compound & space group & theory & result \\
\hline
SrHfTiIr$_2$ & I$\bar{4}$m2 & DFT-r2SCAN & minimum Hf–Ir interatomic distance 2.63 Å; minimum Ti–Ir interatomic distance 2.63 Å; minimum Sr–Ir interatomic distance 3.38 Å \\
C$_{18}$H$_{14}$N$_2$ & P2$_1$ & r2SCAN+rVV10 & minimum H–N interatomic distance 1.01 Å; minimum C–H interatomic distance 1.08 Å; minimum C–N interatomic distance 1.33 Å; nearest-neighbour C–C distance 1.38 Å \\
Ni$_3$RuB$_2$ & C2/m & DFT-r2SCAN & nearest-neighbour B–B distance 1.88 Å; minimum Ni–B interatomic distance 2.00 Å; minimum Ru–B interatomic distance 2.22 Å \\
BiNi$_2$Te$_3$ & C2/m & r2SCAN+rVV10 & minimum Ni–Te interatomic distance 2.52 Å; minimum Bi–Ni interatomic distance 2.67 Å \\
Y$_2$Mn$_2$Ge$_2$C & C2/m & DFT-r2SCAN & minimum Mn–C interatomic distance 1.90 Å; minimum Mn–Ge interatomic distance 2.48 Å; minimum Y–C interatomic distance 2.58 Å \\
YRh$_2$Zn$_3$ & Cmcm & DFT-r2SCAN & minimum Rh–Zn interatomic distance 2.51 Å; minimum Y–Rh interatomic distance 2.94 Å \\
MgIrGe & Pnma & DFT-r2SCAN & minimum Ir–Ge interatomic distance 2.44 Å; minimum Mg–Ge interatomic distance 2.79 Å \\
TmPaGe$_2$O$_8$ & I$\bar{4}$m2 & DFT-r2SCAN & minimum Ge–O interatomic distance 1.75 Å; minimum Pa–O interatomic distance 2.23 Å; minimum Tm–O interatomic distance 2.24 Å \\
Ca$_3$MgZn$_4$ & P4/mmm & DFT-r2SCAN & nearest-neighbour Zn–Zn distance 2.84 Å; minimum Mg–Zn interatomic distance 2.89 Å; minimum Ca–Zn interatomic distance 3.13 Å \\
CeZrGe$_2$O$_8$ & I$\bar{4}$m2 & DFT-r2SCAN & minimum Ge–O interatomic distance 1.74 Å; minimum Zr–O interatomic distance 2.16 Å; minimum Ce–O interatomic distance 2.24 Å \\
CaLaPdAg & F-43m & DFT-r2SCAN & minimum Ca–Ag interatomic distance 3.18 Å; minimum Ca–Pd interatomic distance 3.18 Å; minimum La–Pd interatomic distance 3.18 Å \\
Bi3Sb & R3m & r2SCAN+rVV10 & minimum Bi–Sb interatomic distance 3.01 Å; nearest-neighbour Bi–Bi distance 3.06 Å \\